Simulation summary

We ran DFT (r2SCAN) on a Zn atom (bonded to 4 O; 3.38 Å from the defect) at interstitial H (charge -1; as H on metal; nearest metals In at 1.9 Å, Zn at 2.1 Å, Ga at 2.1 Å, Zn at 2.3 Å and In at 3.1 Å) in InGaZnO₄ (amorphous) (remark: such values missed their lab check; a learned potential made the glass; usually not the lowest form at this charge) and found that its ⁶⁷Zn quadrupole coupling constant (C_Q) is 13.5 MHz and its EFG tensor asymmetry is 0.51.